Pd2CuSn (space group P4/mmm), In substituting for Sn, 1 in 8
functional: r2SCAN+SOC
density of states within about 0.4 eV of the Fermi energy: 0.425 states/eV per atom

L12 MnNi3, (3 1 1) surface, d_slab = 4.2 Å
functional: DFT (PBEsol)
density of states within about 0.2 eV of the Fermi energy: 1.246 states/eV per atom
electron spin polarization in an energy window around EF: -30.67 %
maximum local spin moment: 3.666 μ_B